## I replacing one Rh atom at a depth of 0.5 Å in Si-terminated RhSi(011) (MnP structure), cell edges b₀ < a₀ < c₀, I sits off the site in the optimized structure
RPBE on rescaled rev-vdW-DF2 geometries results
remark: the same calculation in rev-vdW-DF2 missed its lab check on pure metals
substitutional formation energy E$_f$ (μ_I from gaseous HI minus 1/2 H$_2$, μ_Rh from bulk solid Rh): 1.16 eV

## monoclinic HfO2 [P21/c], N on O's site next to N on O's site, charge -1, spin 1/2, on the O site with 4 Hf at a mean 2.20 Å and the O site with 4 Hf at a mean 2.20 Å, about Ci symmetry, nucleus: O with 3 Hf at 2.04 to 2.15 Å, 2.97 Å from the atom with the most spin, mean of 2 alike
DD-PBE0 on HSE06 geometries results
remark: this charge is never the stable one
a$_{iso}$(¹⁷O): -2.25 MHz
¹⁷O axial hyperfine parameter b with A∥ = a + 2b: -2.14 MHz
C$_Q$(¹⁷O): -0.71 MHz
∫(ρ↑ − ρ↓) dV over the atom's Voronoi cell: 0.013 electrons

## gaseous Se(NEtMe)(OH), name: (ethylmethylamido)(hydroxo)selenium
B2GP-PLYP-D3(BJ)//ωB97X-D3(BJ) results
remark: not checked against measurements
vertical IP: 8.51 eV
EA_adiab: 0.29 eV
VDE of the anion: 1.83 eV

## amorphous SiO2, reaction Si-O + H2O → Si-OH + H-O of one molecule with one Si-O bond, at one 1.62 Å bond picked as typical, with the attacked Si bonded to 4 O, and the leaving O to 2 Si at an angle of 128° to the bond
r²SCAN on r²SCAN+rVV10 geometries results
remark: the same calculation in r2SCAN+rVV10 missed its lab check on reaction energies; a learned potential made the glass
energy change on reaction, starting from the free gas and the gas-free glass (negative when favoured): 0.75 eV

## bixbyite diindium trioxide [Ia$\bar{3}$, No. 206], interstitial boron atom
r²SCAN with HSE06 band edges + a hydrogenic model with r²SCAN's band mass results
remark: a lower state may be missing; the host's gap may be too narrow
(2+/+) thermodynamic transition level above the valence band edge: 2.50 eV
(2+/+) thermodynamic transition level below the conduction band edge: 0.10 eV
(+/0) thermodynamic transition level above the valence band edge: 2.58 eV
(+/0) thermodynamic transition level below the conduction band edge: 0.03 eV

## Mo(110) (clean surface), reaction triazole → C2H2N3* + H* (by C-H scission; triazole = 1,2,4-triazole), surface cell area 1.12 nm²
RPBE//r²SCAN+rVV10 results
remark: not checked against measurements
reaction energy with the products still adsorbed and the surface annealed, referenced to the separated reactants: -1.66 eV

## bare ($\bar{1}$11) surface of monoclinic ZrO$_2$, Si atom (bonded to N and 3 C; one of 2 alike) of intact adsorbed SiMe3(NHSiMe3), adsorption density 0.75 nm⁻²
r²SCAN ΔSCF on r²SCAN+rVV10 geometries results
remark: its lab check passed, but had no case like this; at best metastable, as a reacted form is lower
Si 2p3/2 XPS peak position on a binding-energy scale zeroed at the adsorbate-free surface's vacuum level and calibrated with one measured line: 106.02 eV

## amorphous InGaO_x (In/Ga = 2/1), O atom (bonded to 3 In and 1 Ga; 3.29 Å from the defect) at interstitial H (charge -1; as a hydroxyl; nearest metals Ga at 2.3 Å, In at 2.6 Å, Ga at 2.7 Å, In at 3.0 Å and Ga at 3.5 Å)
LAK on r²SCAN geometries results
remark: such values missed their lab check; a learned potential made the glass; it may ionize in a larger cell; metals trap two of the electrons, and in HSE06 such forms are almost never as stable as charge +1; includes a lasting rearrangement of the glass
nuclear quadrupole coupling constant C_Q of ¹⁷O: 2.99 MHz

## elemental silicon (Si), interstitial hydrogen atom next to an interstitial carbon atom, charge +1, Cs symmetry, local vibrational mode: the highest of 7, mainly a stretch of C-H
r2SCAN results
harmonic frequency shift on replacing the defect's hydrogen with deuterium: -788.2 cm^-1
harmonic H/D frequency ratio with the defect's H replaced by D: 1.364
change in harmonic wavenumber when the defect's carbon-12 atom is replaced by carbon-13: -8.4 cm^-1

## amorphous Si3N4 with 4.3 NH2 and 4.3 NH per nm², reaction N-H* + Si2H6 → N-SiH3* + SiH4, 1.16 nm² cell
r²SCAN+rVV10 results
remark: one patch of a glass that a learned potential made; the slab has a lower form
d$_{TS}$(H–Si) of the bond formed in the reaction: 2.32 angstrom
d$_{TS}$(Si–N) of the bond formed in the reaction: 1.84 angstrom
d$_{TS}$(N–H) of the bond cleaved in the reaction: 1.06 angstrom
transition-state distance of the cleaved Si-Si bond: 3.07 angstrom
lower bound for the imaginary normal-mode frequency of the first-order saddle point: 171 cm^-1
zero-point energy of the transition state less that of the separated reactants: -0.01 eV

## gallium monoarsenide (GaAs), interstitial tin (Sn$_\text{i}$) diffusion, path: the lowest for long-range travel, charge +2
r2SCAN results
remark: a rival form or path lies close; this method missed its lab check
lowest principal value of the migration dipole tensor, P$_{saddle}$ − ⟨P$_{ground}$⟩ with the ground state averaged over its orientations (positive when it dilates the lattice): -2.9 eV
middle eigenvalue of ΔP = P$_{saddle}$ − ⟨P$_{ground}$ state⟩, with ⟨ ⟩ the average over orientations (positive for lattice expansion): -0.3 eV
largest principal value of the saddle-point elastic dipole tensor relative to the orientationally averaged ground-state dipole tensor (positive for lattice expansion): 2.3 eV

## electron-attachment-induced cleavage of vapor-phase HfF$_2$Cl into neutral HfFCl and the atomic fluorine anion
PBE0-D3(BJ)//ωB97X-D3(BJ) results
remark: not checked against measurements
thermodynamic threshold energy at 0 K: 3.55 eV

## gas-phase dissociation AlPhCl2⁺ → AlPhCl + Cl⁺
ωB97M-V//ωB97X-D3(BJ) results
remark: not checked against measurements
dissociation energy D_0: 9.07 eV

## initially bare Ir(100), after adsorbing 0.9 H per nm², 1.18 nm² cell
r²SCAN+rVV10 results
remark: this method missed its lab check on level shifts
work function Φ: 5.73 eV
Φ(modified) − Φ(unmodified): 0.00 eV

## low-density amorphous InGaZnO$_4$ (4.75 g/cm³), O atom (bonded to 1 In and 3 Zn at 1.90 to 2.13 Å), quenched structure 2, no defects
HSE06 on r²SCAN geometries results
remark: such values missed their lab check; a learned potential made the glass
nuclear quadrupole coupling constant C_Q of ¹⁷O: 3.03 MHz

## C dangling bond (backed by three Si) with added F near the interface of nitrided SiO2 on the polar faces of 4H-SiC, 1.0 Å into the 4H-SiC from interface 2, the C face, (000-1), of 4H-SiC against nitrided SiO2
HISS results
remark: one site in one model; the site was built around H, so may be tight; a lower structure may be missing; not checked against measurements
binding energy with respect to atomic F (positive = exothermic binding), q = 0 → 0: 3.56 eV
F binding energy E$_B$ w.r.t. the free atom in the p-type limit (E$_F$ at the VBM of 4H-SiC, positive means bound): 3.56 eV
fluorine binding energy referenced to the isolated atom (Fermi energy at the center of the 4H-SiC bandgap, positive if favorable): 3.56 eV
binding energy relative to an isolated F atom with the Fermi level at the conduction band minimum of 4H-SiC (positive = bound): 2.02 eV

## GaAs:Si (F-43m, [Si] = 1.4×10²¹ cm⁻³, 6.25% of the Ga sublattice), non-SOC calculation, ordered array of neutral impurities, host at its undoped r2SCAN lattice constants
TASK on r²SCAN geometries results
remark: not checked against measurements; the sampled k-points may miss some valleys
Fermi level position above the CBM (pristine host, same electron density, compensating jellium): 0.802 eV

## bare Ru(0001), reaction Ru(tmm)(CO)3 → Ru(tmm)(CO)3* (between the inhibitors; Ru(tmm)(CO)3 = tricarbonyl(trimethylenemethane)ruthenium) at a full inhibitor layer of (dimethylamino)trimethylsilane (bound by SiMe3(NMe2) → SiC5H14N* + ½ H2; 1.9 per nm²), 1.57 nm² cell, gas at 10 Pa
transition-state theory on optB88-vdW//r²SCAN+rVV10 results
remark: not checked against measurements; from a constrained structure, not a true saddle; the inhibitors move aside, over an unknown barrier; the top may be a constrained point on the way into the layer; with estimated vibrations
log10 of the site-normalised net rate (s⁻¹) at 150 °C, parallel reactions not considered: -11.6
log10 of the site-normalised net rate (s⁻¹) at 250 °C, parallel reactions not considered: -9.7
log10 of the site-normalised net rate (s⁻¹) at 350 °C, parallel reactions not considered: -8.4

## 3C-carborundum [F$\bar{4}$3m, No. 216], tin-on-silicon substitution, charge state q = 0
r2SCAN results
off-center displacement of Sn: 0.00 angstrom

## CHCHCHCHCC* dissociation to CCHCHCHCC* + H* at the (111) surface of copper
rev-vdW-DF2 results
TS C···H distance (bond cleavage): 1.70 angstrom
magnitude of the TS imaginary frequency with the slab atoms held fixed: 891 cm^-1
Bader charge on the adsorbate in the transition state (net): -1.04 e
ΔE$_{ZPE}$‡ for the forward reaction: -0.14 eV

## iridium monosilicide (IrSi) [Pnma, No. 62], silicon vacancy
PBEsol + defect scattering theory results
remark: not checked against measurements; the crystal distorts easily, so it may depend on the cell; only the initial slope, as a whole at.% may add far less; may not be converged with the cell's size; may depend on the cell's size
average residual resistivity per at.% over crystal directions, dilute limit: 229 μΩ cm per at.%

## the gas-phase dissociative ionization e⁻ + GeCl3(acac) → GeCl2(acac) + Cl⁺ + 2 e⁻, acac: acetylacetonato
PBE0-D3(BJ)//ωB97X-D3(BJ) results
remark: not checked against measurements
thermodynamic threshold energy at 0 K: 16.34 eV

## In-Ga-Zn oxide (amorphous, 4:1:1 metal atomic ratio), O atom (bonded to 4 In; 3.01 Å from the defect) at an O vacancy (charge +2; the missing O was bonded to 3 In and 1 Zn; nearest metals In at 2.4 Å, In at 2.4 Å, In at 2.5 Å, Zn at 2.5 Å and Zn at 3.2 Å)
r2SCAN results
remark: such values missed their lab check; a learned potential made the glass
nuclear quadrupole coupling constant C_Q of ¹⁷O: 0.80 MHz
η$_Q$: 0.81

## gaseous bis(1-dimethylamino-2-methyl-2-propoxo)tin (Sn(dmamp)2), O atom (bonded to C and Sn; one of 2 alike), free molecule
r²SCAN on r²SCAN+rVV10 geometries results
ground-state q$_{Bader}$(O): -1.22 e
final-state Bader charge of O, including the core-hole charge: -0.72 e
difference between the highest and lowest initial-state O 1s shifts of like atoms: 0.06 eV